DFT results

We ran r2SCAN meta-GGA on high-pressure clinoenstatite (magnesium metasilicate) and found that its mean on-site force constant Φ_ii of Mg is 174 N/m, its mean on-site force constant Φ_ii of Si is 735 N/m and its mean on-site force constant Φ_ii of O is 333 N/m.